At the r²SCAN+rVV10 level, Br2Pt (I41/a, no. 88) shows a volume of 31 Å³/atom.
At the r²SCAN+U level, Cl6Mn2Ni (P2/m, no. 10) shows a density of 3.15 g/cm³ and an energy above competing phases of 21 meV/atom.
According to r2SCAN, NbO5V (Cm, no. 8) has a calculated band gap of 2.1 eV.
At the r²SCAN+U level, Bi2FeNiO6 (P4mm, no. 99) shows a largest atomic moment of 3.36 μB, a magnetisation of 0.00 T, a size of the spin polarisation at Fermi level of 0.0 % and a lead of parallel spins over the best other order of -36 meV per magnetic atom.
According to r²SCAN+rVV10, Cr3Li3Mn2S8 (P-3m1, no. 164) has a net moment of 0.6 μB/atom.
At the r2SCAN level, ThPtSn (F-43m) shows a calculated band gap of 0.9 eV.
According to r2SCAN, AsCuKO4 (I-4, no. 82) has a net moment of 0.1 μB/atom.
According to r2SCAN, Al3NV5 (P63/mcm, no. 193) has a volume of 13 Å³/atom.
At the r2SCAN level, GeO6Se2 (Pa-3, no. 205) shows a net moment of 0.0 μB/atom.
According to r²SCAN+D4, AsIrTe (Pmn21, no. 31) has a density of 10.68 g/cm³ and an energy above competing phases of 25 meV/atom. When AsIrTe (pyrite-type derivative) is measured, the density is 11.19 g/cm³ (298 K, X-ray density).
According to r2SCAN, BCeRh3 (Pm-3m, no. 221) has an energy of formation of -0.8 eV/atom.
At the r2SCAN level, MnO4RhZn (Imma, no. 74) shows a largest atomic moment of 3.35 μB, a magnetisation of 0.00 T and a lead of parallel spins over the best other order of -43 meV per magnetic atom.
At the r²SCAN+rVV10 level, AgCs2PS4 (Fddd, no. 70) shows an energy of formation of -0.9 eV/atom.
According to r2SCAN, TaTe (R3m, no. 160) has an energy of formation of -0.1 eV/atom.
At the r²SCAN+U level, CoCr2O7 (Cmcm) shows an energy of formation of -1.6 eV/atom.
At the r2SCAN level, ordered Ba0.5Sr0.5CuAs (P-3m1, no. 164) shows a density of 5.87 g/cm³, an energy above competing phases of 1 meV/atom, a cohesive energy of 3.82 eV/atom and a states at Fermi level of 0.06 per eV per atom.
At the r2SCAN level, CuGaS4Zn2 (I-4, no. 82) shows an energy of formation of -0.8 eV/atom.
According to r²SCAN+rVV10, CrF4K3S2 (P-1, no. 2) has a volume of 19 Å³/atom.
At the r2SCAN level, GaNbO4 (P21212) shows a net moment of 0.0 μB/atom.
According to r²SCAN+rVV10, BF10PPb (P1, no. 1) has a net moment of 0.0 μB/atom.
According to PBE, GaNi12Si6 (R-3m, no. 166) has a volume of 13 Å³/atom.
According to r2SCAN, β-Cu(HCO2)2 has a largest atomic moment of 0.67 μB, a magnetisation of 0.00 T and a lead of parallel spins over the best other order of -23 meV per magnetic atom.
At the a study of an altermagnet's splitting in HSE06 (with r²SCAN's k-mesh correction) level, Co2Li2S5Sn (C2, no. 5) shows a mean altermagnetic splitting in HSE06 of 0.055 eV.
According to r2SCAN, Br5La2Na2O2 (C2/m, no. 12) has a volume of 25 Å³/atom.